First-principles data

Ba2H2O2ClBr in P3m1 was studied in SevenNet-0 (machine-learned potential), where its bulk modulus K equals 24 GPa.